Simulation summary

- the gas-phase reaction Ga(iPr)3 + H2O → Ga(iPr)2(OH) + C3H8: r2SCAN-D4//PBE0-D3(BJ) (remark: not checked against measurements; the barrier from the reactants' complex may be much higher) activation enthalpy at 298 K (one step, from separated reactants) 18.6 kJ/mol
- gas-phase reaction PF3 + H2O → PF2(OH) + HF: ωB97M(2)//PBE0-D3(BJ) (remark: not checked against measurements; the barrier from the reactants' complex may be much higher) activation enthalpy at 298 K (one step, from separated reactants) 139.1 kJ/mol
- the gas-phase reaction Hf(NHMe)4 → HfH(NHMe)3 + HN=CH2: ωB97M(2)//PBE0-D3(BJ) (remark: not checked against measurements; the saddle lies below the separated products) activation enthalpy at 298 K (one step) 168.6 kJ/mol
- gas-phase reaction Al(CH3)3 + SiH3OH → Al(OSiH3)(CH3)2 + CH4, second reactant: a molecular model of a lone silanol, in its smallest model; surface modeled: silica: PW6B95-D3(BJ)//ωB97X-D3(BJ) (remark: not checked against measurements) activation enthalpy at 298 K (from separated reactants, singlet path) -25.0 kJ/mol